Calculated properties

AgNaClBr (R3m)
functional: PBE+D3
stiffness matrix element C13: 25.04 GPa
stiffness matrix element C33: 39.95 GPa
stiffness matrix element C44: 10.15 GPa

WTaC2 (P4/mmm), on the lattice of NbTaC2
functional: PBE
stiffness matrix element C13: 110.8 GPa
stiffness matrix element C33: 666.4 GPa
stiffness matrix element C44: 154.9 GPa
ν_VRH: 0.242
polycrystalline longitudinal elastic wave velocity v_l: 6.151 km s⁻¹
isotropic aggregate V_S: 3.590 km s⁻¹

ZrHfN2 (P4/mmm)
functional: PBEsol
stiffness matrix element C13: 107.8 GPa
stiffness matrix element C33: 611.6 GPa
stiffness matrix element C44: 123.5 GPa
ν_VRH: 0.253
polycrystalline longitudinal elastic wave velocity v_l: 6.826 km s⁻¹
isotropic aggregate V_S: 3.927 km s⁻¹

CrMoN2 (P-3m1)
functional: BLYP
stiffness matrix element C13: 188.5 GPa
stiffness matrix element C33: 704.9 GPa
stiffness matrix element C44: 212.3 GPa

NbAlC2 (P4/mmm)
functional: PBEsol
stiffness matrix element C13: 142.1 GPa
stiffness matrix element C33: 433.5 GPa
stiffness matrix element C44: 147.8 GPa
ν_VRH: 0.244
polycrystalline longitudinal elastic wave velocity v_l: 9.052 km s⁻¹
isotropic aggregate V_S: 5.264 km s⁻¹

Al4P3As (I-42m)
functional: PBEsol
stiffness matrix element C13: 63.32 GPa
stiffness matrix element C33: 122.6 GPa
stiffness matrix element C44: 57.50 GPa
ν_VRH: 0.275
Vickers hardness (empirical model): 6.663 GPa
polycrystalline longitudinal elastic wave velocity v_l: 7.225 km s⁻¹

B3NP2 (P3m1)
functional: PBE
stiffness matrix element C13: 43.70 GPa
stiffness matrix element C33: 562.2 GPa
stiffness matrix element C44: 140.5 GPa
ν_VRH: 0.196
Vickers hardness (empirical model): 21.84 GPa
polycrystalline longitudinal elastic wave velocity v_l: 11.22 km s⁻¹

HfTe2 (P-3m1)
functional: rev-vdW-DF2
stiffness matrix element C13: 11.62 GPa
stiffness matrix element C33: 35.80 GPa
stiffness matrix element C44: 14.46 GPa
ν_VRH: 0.208

dhcp palladium
functional: WC
stiffness matrix element C13: 156.3 GPa
stiffness matrix element C33: 305.3 GPa
stiffness matrix element C44: 40.69 GPa
ν_VRH: 0.402
polycrystalline longitudinal elastic wave velocity v_l: 4.716 km s⁻¹
isotropic aggregate V_S: 1.908 km s⁻¹
observed: Pd (Fm-3m): longitudinal speed of sound 4.68 km/s, transverse speed of sound 1932 m/s (polycrystal, 293 K); Pd (fcc, Fm-3m): Poisson's ratio 0.39 (298 K, annealed)

Sn2ZnNi (P-3m1)
functional: LDA
stiffness matrix element C13: 67.41 GPa
stiffness matrix element C33: 183.0 GPa
stiffness matrix element C44: 61.54 GPa
ν_VRH: 0.306
polycrystalline longitudinal elastic wave velocity v_l: 4.492 km s⁻¹
isotropic aggregate V_S: 2.374 km s⁻¹

Ca2HgCdS4 (P3m1)
functional: PBE
stiffness matrix element C13: 32.71 GPa
stiffness matrix element C33: 64.49 GPa
stiffness matrix element C44: 5.72 GPa
ν_VRH: 0.403
polycrystalline longitudinal elastic wave velocity v_l: 3.839 km s⁻¹
isotropic aggregate V_S: 1.547 km s⁻¹

Al3P2As (I-4m2)
functional: WC
stiffness matrix element C13: 62.53 GPa
stiffness matrix element C33: 120.8 GPa
stiffness matrix element C44: 56.41 GPa
ν_VRH: 0.275
Vickers hardness (empirical model): 6.573 GPa
polycrystalline longitudinal elastic wave velocity v_l: 7.035 km s⁻¹

TlNiSb2 (P-4m2), on the lattice of TlAlSb2
functional: vdW-DF-cx
stiffness matrix element C13: 10.44 GPa
stiffness matrix element C33: 14.49 GPa
stiffness matrix element C44: 4.05 GPa
ν_VRH: 0.326
polycrystalline longitudinal elastic wave velocity v_l: 2.014 km s⁻¹
isotropic aggregate V_S: 1.024 km s⁻¹

ZnBeSeTe (P3m1)
functional: optB88-vdW
stiffness matrix element C13: 28.73 GPa
stiffness matrix element C33: 132.3 GPa
stiffness matrix element C44: 25.59 GPa

Hf2SnBa3O9 (P4/mmm)
functional: PBEsol
stiffness matrix element C13: 85.16 GPa
stiffness matrix element C33: 324.0 GPa
stiffness matrix element C44: 92.76 GPa

Al2PAs (R3m)
functional: PBE
stiffness matrix element C13: 37.33 GPa
stiffness matrix element C33: 149.3 GPa
stiffness matrix element C44: 38.26 GPa